We ran r²SCAN+U on Ba$_{7}$SrTi$_{8}$O$_{24}$ (space group I4mm) and found that its ΔE$_{f}$ is -3.41 eV per atom.

When the (211) surface of TbAgGa2 (space group Pnma) is calculated with r²SCAN, the WF is 3.98 eV.

When D03 Fe$_{3}$Ga is calculated with r²SCAN+DMFT at 600 K with a fixed double counting, the magnetic-ion PDOS normalized to the total DOS at the poorer DMFT gap edge (0 when the gap is absent or determined by a wide band) is 0.00 % and the site-averaged persistent magnetic moment μ_Fe in DMFT is 1.41 Bohr magnetons.

We ran r²SCAN on Nb$_{2}$FeCo$_{3}$ (space group P6$_{3}$/mmc) and found that its mass density is 8.82 g/cm^3, its decomposition energy (negative if stable) is 86 meV atom⁻¹, its E$_{coh}$ per atom is 5.36 eV per atom and its N(E$_{F}$) is 1.11 per eV per atom.

When Na$_{2}$MgGeTe$_{4}$ (space group I$\bar{4}$2m) is calculated with r²SCAN, the net spin moment is 0.00 μB per atom.

We ran G0W0 from r²SCAN (with r²SCAN's spin-orbit coupling added) on Zn5Se4S (space group I-4) and found that its computed spin-orbit-corrected G0W0 minimum direct gap is 2.80 eV and its computed difference between the direct and fundamental band gaps (G0W0+SOC) is 0.00 eV.

We ran r²SCAN on the LaNi$_{4}$Ga (11$\bar{2}$1) surface (space group P$\bar{6}$m2) (treated as non-magnetic) and found that its surface energy is 1.59 J/m².

We ran r²SCAN on cubic perovskite SrNbO$_{3}$ and found that its ΔE$_{f}$ is -3.09 eV per atom.

When Sc4Ir7Si6 (space group Im-3m) is calculated with r²SCAN, the N$_{d}$(E$_{F}$) of Ir is 0.4053 per eV per Ir atom.

We ran GGA-PBEsol on NaCl-type LaSb and found that its mass density is 6.44 g/cm^3, its decomposition energy (negative if stable) is -179 meV atom⁻¹ and its N(E$_{F}$) is 0.13 per eV per atom.

When K2RuO4 (space group Pnma) is calculated with r²SCAN, the mass density is 3.22 g/cm^3, the decomposition energy (negative if stable) is 33 meV atom⁻¹ and the E$_{coh}$ per atom is 4.23 eV per atom.

We ran r²SCAN on Al5C3N (space group P63/mmc) and found that its elastic shear modulus is 124 GPa and its Young's modulus (Y) is 303 GPa.